First-principles data

Crystal; Symmetry; Case; Method; Remark; Result
Mg2GeSiN4; Pc; S substituting for N (site 1 of 4), 12.5% S; DFT-r2SCAN; -; "cell length a 5.198 angstrom; cell parameter along the b axis 6.626 angstrom; cell parameter along the c axis 5.650 angstrom; doped-site bond distance d_avg, averaged over the 2 nearest neighbours 2.307 angstrom; change in cell volume per atom 9.123 %"
MgCd2ZnS4(11-20) surface; P3m1, no. 156; 6.0 Å film; DFT-PBEsol; -; IP 6.1 eV
CuP2; P21/c, no. 14; -; DFT-PBE; -; minimum distance between any two atoms 2.208 angstrom
ordered Cd0.75Zn0.25S; P-42m, no. 111; neutral cadmium vacancy (site 2 of 2), under -0.5% of biaxial strain in the (001) plane, 32-atom cell, from the pure elements; PET-OMat-S (machine-learned potential); -; formation energy E_f 3.8 eV
In2SeS; P3m1; sheet, 3 layers; WC; -; calculated E_gap 0.9 eV
TiSi3O8; Immm; -; SevenNet-l3i5 (machine-learned potential); -; formation energy from the elements -2.7 eV/atom
Cs4Hg2Te3S; Pm, no. 6; -; PET-MAD-S 1.6 (machine-learned potential); -; incompressibility 12 GPa
Pd; -; -; PW91; doubtful; density of states within about 0.4 eV of the Fermi energy 1.661 states/eV per atom